m-ZrO2(010) with TiN(001) top and bottom electrodes, Ti atom (bonded to 5 N at 2.02 to 2.19 Å and 1 Cl at 2.54 Å; bonded to the added Cl; in the electrode's outer plane) at Cl on O's site (2.3 Å into the monoclinic ZrO2(010) from the electrode's outer plane) in a stack; LAK ΔSCF on r2SCAN geometries (remark: atoms' shifts narrowly missed their lab check; one small model of the interface; the stack has a lower, rebuilt form; includes a wider rearrangement of the stack; the stack's own moments are left out); Ti 2p3/2 core-electron binding energy (CEBE) from the Fermi level, with one-line calibration to experiment: 454.83 eV; ΔE_B(Ti 2p) relative to the electrode-interior average without the defect: -0.17 eV
wet-etch step in which the Ge-O bond of the SiGe oxide model Ge(OH)F2-OSiH3 is acid-hydrolyzed with aqueous H3O⁺, with 3 extra explicit water molecules and 1 M etchant, via an associative route; ωB97M-V/C-PCM//B3LYP-D4 (remark: this method missed its lab check; the change with temperature is unreliable; probably too high, as the hydronium must stay beside the bond); log10 of the reaction rate per bond in 1/s from the Eyring equation at 80 °C with 1 M etchant: 1.3; log10 of the reaction rate per bond in 1/s from the Eyring equation at 160 °C with 1 M etchant: 1.3
hydroxylated α-cristobalite SiO2(101) with 4.9 single silanols per nm², reaction O-SiH2Me* + O3 → O-SiHMe(OOOH)* (oxidant's insertion; following O-H* + SiH3Me → O-SiH2Me* + H2; the grafted Si is bonded to one O of the surface), 1.63 nm² surface cell; transition-state theory on rev-vdW-DF2//r2SCAN+rVV10 (remark: not checked against measurements; its electronic state is in doubt; one determinant describes ozone poorly); log₁₀ of the first-order rate constant for reaction from the adsorbed state, in s⁻¹, at 300 °C: 10.3; log₁₀ of the first-order rate constant for reaction from the adsorbed state, in s⁻¹, at 400 °C: 10.4
perovskite superlattice with BaTiO3 and BaZrO3 layered parallel to the (111) plane, repeated bilayers of 2 and 2 cation planes, free of stress, P1 symmetry, pseudocubic axes a, b, c from shortest to longest; DFT (PBEsol) (remark: not checked against measurements); a-axis lattice constant: 4.072 Å; b lattice parameter: 4.080 Å; unit cell parameter c: 4.082 Å; V/Z: 67.82 Å^3; average M–X–M angle between connected octahedra: 177.2 degrees; maximum deviation of the cell angles from 90°: 0.1 degrees
amorphous Ga-Zn oxide (Ga:Zn = 2:1), O atom (bonded to 2 Ga and 2 Zn at 1.89 to 2.49 Å), defect-free, quenched sample 7; r2SCAN with semicore states (remark: such values missed their lab check; a learned potential made the glass); nuclear quadrupole coupling constant C_Q of ¹⁷O: 3.66 MHz
amorphous In-Ga oxide (In:Ga = 1:2), O atom (bonded to 3 Ga at 1.88 to 1.99 Å), defect-free, quenched sample 3; LAK on r2SCAN geometries (remark: such values missed their lab check; a learned potential made the glass); nuclear quadrupole coupling constant C_Q of ¹⁷O: 5.06 MHz
bare ruthenium (0001) substrate, band of the rock of CH3 bonded to three Ru (the lower in wavenumber of 2 such; one mode per cell) at the reacting site after the step InMe3 → InMe2* + Me*, cell area 1.0 nm²; rev-vdW-DF2 (remark: not checked against measurements; the product may have lower forms); infrared intensity per cell for polarization perpendicular to the surface: 0.0 km/mol
amorphous In-Ga-Zn oxide (In:Ga:Zn = 2:3:1), O atom (bonded to 3 In and 1 Ga; 3.52 Å from the defect) at an O vacancy holding one H (charge -1; as H on metal; the missing O was bonded to 1 In and 2 Ga; nearest metals In at 1.8 Å, Ga at 1.8 Å, Ga at 2.4 Å, Zn at 2.8 Å and In at 2.9 Å); DFT (r2SCAN) (remark: not checked against measurements; a learned potential made the glass; metals trap two of the electrons, and in HSE06 such forms are almost never as stable as charge +1; without the cell's charged background, about 0.2 eV higher per unit of positive charge; with the core hole its sign may differ); initial-state O 1s binding energy relative to the average for oxygen in the defect-free film: -0.42 eV; initial-state contribution to the O 1s binding energy shift, referenced to the same atom with no defect present: -0.33 eV
clean C54-TiSi2(001), C atom (in C9H24N3Ti; bonded to 3 H and N; C-N 1.44 Å) of reacted Ti(NEtMe)4 (split into C9H24N3Ti (on Si and Ti) and C3H8N (on Ti)), at a coverage of 0.64/nm²; r2SCAN ΔSCF on r2SCAN+rVV10 geometries (remark: its lab check passed, but had no case like this; the thin slab distorts; the surface is metastable, as it has a lower form; other products may be lower); E_B(C 1s) (E_F = 0, calibrated to one experimental line): 285.79 eV
bare β-Ga2O3(010), Cl atom (bonded to Ga of the surface; accepting an H bond from O) of reacted HCl (split into Cl (on Ga) and H (on O)), coverage 0.73 per nm²; r2SCAN+rVV10 (remark: the surface is metastable, as it has a lower form; other products may be lower); Cl–Ga(surf) bond length: 2.14 Å; d(H···A) of the H-bond accepted from O: 2.19 Å; height h above the top non-H atom of the adsorbate-free slab: 1.5 Å
indium zinc oxide (amorphous, 1 In per 1 Zn), O atom (bonded to 2 In and 2 Zn at 1.90 to 2.31 Å), quenched sample no. 5, free of defects; r2SCAN with semicore states (remark: such values missed their lab check; a learned potential made the glass); nuclear quadrupole coupling constant C_Q of ¹⁷O: 1.57 MHz
bromine-modified monoclinic ZrO2(-111) (formerly bare, O substituted by 2 Br, 6.8 per nm²), recoil ejection of ZrBr3 from the surface, one trajectory at 0 K in a 1.33 nm² cell, ZrBr3 recoiling as a unit along the outward normal with 2.348 eV, with 3 Zr-Br bonds to the surface and Zr 2.12 Å under the highest atom, departing fragment: kicked atoms with clinging ligands, less any broken away; r2SCAN molecular dynamics (remark: may be off, as the trajectory didn't conserve energy well); maximum restoring force on the departing fragment: 0.96 eV/Å; rise of the departing fragment at the greatest force: 0.70 Å
IrAl(110)/WC-type TaN(0001) CSL heterointerface (Ta-terminated TaN) with interstitial F, A = 1.14 nm² per solute, coincidence lattice of 9:16 surface meshes, azimuthal rotation 5.9°, TaN strained by -0.4% and -4.2%; DFT (PBEsol) (remark: the same calculation in r2SCAN missed its lab check; an idealized interface, with no sites tried inside the TaN; the conductor would break within itself first); ΔW_sep per solute atom (Rice-Wang), solute on the TaN fracture surface, negative for embrittlement: -3.94 eV
CdSe:Br (wurtzite, P63mc) with Br_Se on 6.25% of the Se sublattice, 1.1×10²¹ cm⁻³, periodically repeated neutral impurity, at the pure host's r2SCAN+rVV10 lattice constants, SOC not included; HSE06 on r2SCAN geometries (remark: not checked against measurements); free-electron-to-donor ratio n/N_D: 1; calculated bandgap of the undoped material: 1.565 eV
H-terminated InN(0001) apart from the reaction site, reaction H2(g) + C2H5* → H* + C2H6(g) (exchange with a surface group; the molecule's H atom bonds to the surface group's C atom, and the rest of the molecule stays on the surface) at a surface In atom, θ_H = 0.75 ML, neighbouring In site occupied by H, cell area 1.30 nm²; transition-state theory on HSE06-D3(BJ)//r2SCAN+rVV10 (remark: not checked against measurements); log10 of the rate in s⁻¹ per unoccupied site for gas-phase reactant at 1 Torr crossing the barrier at 400 °C: -2.6; log10 of the rate in s⁻¹ per unoccupied site for gas-phase reactant at 1 Torr crossing the barrier at 550 °C: -1.5; log10 of the rate in s⁻¹ per unoccupied site for gas-phase reactant at 1 Torr crossing the barrier at 700 °C: -0.7
indium zinc oxide (amorphous, 1 In per 2 Zn), H atom (of a hydroxyl; nearest O at 0.974 and 1.98 Å; its O has Zn at 2.04 Å (which has 4 O), In at 2.16 Å (6 O), Zn at 2.20 Å (5 O)) at interstitial H (charge +1; as a hydroxyl; nearest metals Zn at 2.4 Å, Zn at 2.5 Å, Zn at 2.5 Å, In at 2.6 Å and Zn at 2.6 Å); LAK on r2SCAN geometries (remark: such values missed their lab check, which had only other elements; a learned potential made the glass); ²H quadrupole coupling C_Q (eQV_zz/h): 0.270 MHz; electric field gradient asymmetry parameter: 0.04